Simulation summary

Nb5V (C2/m), (010) surface, 6.8 Å film; TM (remark: doubtful: it includes the strain energy of another functional's geometry); surface energy 2.45 J/m²
Sc4Ga2O (I4/mmm), (100)-oriented surface, 8.4-Å-thick slab; r²SCAN; surface energy 1.45 J/m²